First-principles data

- HfSn₂S₄Se₂ (C2/m, monoclinic), 2D sheet, 3-layer: BEEF-vdW average electron effective mass 0.69 mₑ
- Tl₂MnSnCl₆ (R3̄, rhombohedral): HSE (remark: not the ground state) average electron effective mass 0.60 mₑ
- SnPt₃S₄Se₄ (Cm, monoclinic): TASK average electron effective mass 0.43 mₑ
- MgNiO₃ (R3̄, rhombohedral): HSE average electron effective mass 2.81 mₑ
- Na₆LaLuAs₄ (C2/m, monoclinic): PBEsol+D3(BJ) (remark: doubtful) average electron effective mass 0.15 mₑ
- TlAsS2 (P-1), sheet, 2 layers: rev-vdW-DF2 average electron effective mass 0.35 mₑ
- Zr₂FePtSb₂ (I4̄2d, tetragonal): GGA-PBEsol (remark: doubtful) average electron effective mass 1.86 mₑ
- YSc₂N₃ (Pmmn, orthorhombic): r²SCAN (remark: doubtful) average electron effective mass 0.22 mₑ